Computed values

Task: estimate the SOGGA result for the (110) Nb3Ir4Zn surface in P4/mmm (10.1 Å film) (remark: doubtful: it includes the strain energy of another functional's geometry).
Answer: surface energy 3.00 J m⁻²

Task: estimate the mBEEF result for the (110) RhIn2 surface in Fm-3m (11.1 Å film) (remark: doubtful: it includes the strain energy of another functional's geometry).
Answer: surface energy 0.94 J m⁻²

Q: What does HSE06 give for the (010) ordered MgGe0.5Si0.5O3 surface in P2_1/c (5.0 Å film)?
A: The surface energy is 1.19 J m⁻².

Task: estimate the LDA result for the (110) surface of FeZn2 in I4/mmm (5.5 Å film) (remark: doubtful: it includes the strain energy of another functional's geometry).
Answer: surface energy 2.34 J m⁻²